{"compound": "NC–Si(NH)–NH–Si–Br dimers at +1% strain", "method": "VASP (PBE, initial state)", "core-level shift (CLS) of N 1s [eV]": -0.42, "Si 2p core-level shift of the left atom [eV]": 0.38, "Si 2p binding energy shift of the right atom [eV]": 0.78}
{"compound": "H2N–Si(NH)–Si–H surface dimer at −1% strain", "method": "VASP (PBE, half hole)", "core-level shift (CLS) of N 1s [eV]": 0.25, "Si 2p core-level shift of the left atom [eV]": 0.89, "Si 2p binding energy shift of the right atom [eV]": 0.14}